Computed values

## Fm-3m cadmium fluoride (111)/Cmcm indium vanadate (010) interface
r2SCAN+rVV10 results
work per unit area to separate the interface into two free surfaces: 1.35 J m⁻²
shortest interfacial contact distance: 2.04 Å
interface dipole Δ: -1.88 eV

## Fm-3m barium fluoride (111)/P63/mmc BaAgSb(0001) interface
r2SCAN+rVV10 results
work per unit area to separate the interface into two free surfaces: 0.30 J m⁻²
shortest interfacial contact distance: 2.67 Å
interface dipole Δ: 0.16 eV

## Pnma tin monosulfide (100)/C2/m arsenic telluride (001) interface
r2SCAN+rVV10 results
work per unit area to separate the interface into two free surfaces: 0.36 J m⁻²
shortest interfacial contact distance: 3.30 Å
interface dipole Δ: -0.21 eV

## R-3c titanium(III) oxide (0001)/P-3m1 hafnium ditelluride (0001) interface
r2SCAN+rVV10 results
work per unit area to separate the interface into two free surfaces: 0.75 J m⁻²
shortest interfacial contact distance: 2.68 Å
CPD: -0.12 eV

## Pm-3m MgAg(110)/P-3m1 silver subfluoride (01-11) interface
r2SCAN+rVV10 results
work per unit area to separate the interface into two free surfaces: 2.03 J m⁻²
shortest interfacial contact distance: 1.91 Å
CPD: -0.82 eV

## Pm-3m BaMoO3(111)/Cmcm tantalum(V) nitride (110) interface
r2SCAN+rVV10 results
remark: this method failed a lab check: work of separation
work per unit area to separate the interface into two free surfaces: 2.67 J m⁻²

## silver(111) on a bismite-structured bismuth oxide (−101) substrate
r2SCAN+rVV10 results
remark: this method failed a lab check: a work of adhesion's change between two substrates
reversible work per unit area to separate the interface into two free surfaces: 0.64 J m⁻²
W_adh (upper limit 2 × metal surface energy): 0.64 J m⁻²
equilibrium contact angle: 119 deg

## P4/nmm PaAs2(001)/P-4m2 Ga2AsP(001) [zincblende (100)] interface
r2SCAN+rVV10 results
remark: this method failed a lab check: work of separation
work per unit area to separate the interface into two free surfaces: 1.43 J m⁻²